We ran r2SCAN+rVV10 on C$_{2}$H$_{10}$Li$_{2}$N$_{2}$O$_{8}$S$_{2}$ (space group C2/c) and found that its shear elastic modulus is 18.5 GPa, its Young's modulus of elasticity is 47.3 GPa, its Poisson's ratio is 0.28, its density ρ is 2.03 g/cm^3, its bulk modulus is 35.2 GPa and its universal anisotropy index A^U is 0.39.